{"formula": "In3PAsSb", "sg": "C222", "xc": "r²SCAN", "mass density [g/cm3]": 5.343, "nearest-neighbor distance averaged over all atoms [Å]": 2.646, "cell length a [Å]": 6.190, "unit cell dimension b [Å]": 18.56, "length of lattice vector c [Å]": 6.190, "mean bond length between the In site and its 4 nearest neighbours [Å]": 2.683}